Computed values

r2SCAN+rVV10 predicts that a single Co adatom on two layers of pseudomorphic Pt on Ru(0001) (remark: the added element's arrangement is assumed) has an energy in the hcp hollow less that in the fcc hollow of 0.013 eV.